Calculated properties

According to PET-OMat-S (machine-learned potential), AlN4ScSnZn (Pm) has a G_VRH of 63.71 GPa, a VRH-averaged elastic modulus E of 166.1 GPa, a highest phonon frequency at q = 0 for the cell used in the calculation of 668.5 cm^-1, a mixing energy relative to ZnSc2SnN4 and ZnAl2SnN4 in the Pm structure of 17.21 meV atom⁻¹, a Voigt-Reuss-Hill Poisson ratio ν_VRH of 0.304 and a vL (polycrystal) of 6.786 km/s.